1. Ti₇FeN₂ (Fm3̄m): r²SCAN (remark: not the ground state) mean atomic volume 14.0 Å3/atom
2. C₄H₇BrINTe₂ (Cc), external pressure of 3 GPa: HSE calculated smallest direct gap 2.459 eV, reciprocal of the direction-averaged inverse hole effective mass 2.312 m₀
3. LaY₂RhPd₂Al₃ (Amm2), uniaxially strained by +1.5% along [001]: GGA-PBEsol mean atomic volume 19.8 Å3/atom
4. InAlPAs (P3m1), +3% uniaxial strain along [1-100]: MGGAC electron effective mass 0.37 m₀